- Sc₂GeSe (R-3m, no. 166), neutral vacant Se site (Va_Se), Se-rich: r2SCAN meta-GGA formation energy 4.58 eV
- Ta3Ni2 (I4/mmm): r2SCAN meta-GGA net magnetic moment μ 0.00 μB per atom
- Be₂Si₂AsP₃ (C2, no. 5), interstitial C atom (Cᵢ): r²SCAN, against HSE06's band edges donor level below the CBM 0.83 eV, defect acceptor level above the valence band edge 1.53 eV, trap depth of the deepest defect level, relative to the nearest band edge 0.83 eV
- K3SnSe3 (P21/c), neutral Se vacancy, Se-rich: r2SCAN meta-GGA formation energy 1.79 eV
- Ag₂HgSnTe₂S₂ (P1, no. 1): HSE06 hybrid DFT theoretical direct gap Eg^dir 0.77 eV, theoretical E_gap with SO coupling 0.68 eV
- vanadium nickel germanide VNi₁₂Ge₃ (Im-3m, no. 229): r2SCAN meta-GGA ΔHf -0.23 eV/atom
- defect chalcopyrite cadmium selenogallate(102) surface: r²SCAN+rVV10 surface energy 0.63 J/m^2
- hexagonal antiperovskite Ba₃BiN: HSE06 hybrid DFT theoretical band gap 1.45 eV
- ferroelectric orthorhombic zirconium(IV) oxide, interstitial C atom (Cᵢ): the study of a defect (r²SCAN, against HSE06's band edges) defect formation energy at mid-gap under the most favorable growth conditions 5.09 eV, ΔEf of the interstitial (EF at mid-gap, μ of the pure element) 5.09 eV
- AgGe₂Te₃ (C2/m, no. 12): r2SCAN meta-GGA mass per unit volume 5.71 g cm⁻³, E_compound − E_competing phases 71 meV atom⁻¹, crystal binding energy relative to isolated atoms 2.91 eV/atom
- hafnium selenide Hf₅Se (C2/m, no. 12), (001) slab: r2SCAN meta-GGA surface energy 0.91 J/m^2
- rubidium gadolinium oxide RbGdO₂ (R-3m, no. 166): r2SCAN meta-GGA elongation of the equilibrium morphology 1, equilibrium morphology flatness 1.094, area fraction of the dominant facet family in the Wulff shape 85 %, Wulff-averaged surface energy 0.56 J/m^2, nanoparticle formation energy (size 5 nm) -2.774 eV/atom, ECS sphericity 0.84
- Zr-V-Al compound ZrVAl (I4/mmm, no. 139): r2SCAN meta-GGA largest local moment 1.51 Bohr magnetons, magnetization 0.00 T, magnitude of the spin polarisation of the Fermi-level density of states 0.00 %, energy of the lowest non-ferromagnetic order relative to the ferromagnetic state -70 meV per magnetic atom
- MnV2O5 (Cmcm), neutral V vacancy, V-rich: r²SCAN+U formation energy 5.72 eV
- strontium iron oxide Sr₃Fe₂O₅ (Immm, no. 71), (001) slab: r2SCAN meta-GGA surface energy 0.71 J/m^2
- yttrium copper silicide Y₂CuSi₃ (Fmmm, no. 69), (111) slab: RPBE ΔE_ads of undissociated N₂ at the RPBE level -0.20 eV